DFT results

Task: estimate the r2SCAN+rVV10 result for a near-interface O dangling-bond defect (O bonded to two Hf) with additional H in a-HfO2/monolayer WSe2 (1.6 angstroms inside the HfO2 (amorphous) from interface 1) (remark: one site in one model; shallow levels aren't counted; a lower structure may be missing).
Answer: energetically favoured defect charge q throughout the energy gap of single-layer WSe2 0.00 e